According to r²SCAN+D3(BJ), Zr2Sn2S7Se (P3m1) (at 2 GPa) has a CBM effective mass of 0.64 m_0.
At the PBEsol level, EuSrVO4 (I4mm) (-1% uniaxial strain along [100]) shows a cell parameter along the c axis of 12.43 Å, a mass density of 6.681 g/cm^3, a mean nearest-neighbour distance of 2.066 Å, a minimum first-shell coordination distance d_min of V of 1.872 Å, a maximum distance from V to its first-shell neighbors of 2.041 Å and an average transverse strain of 0.252 %.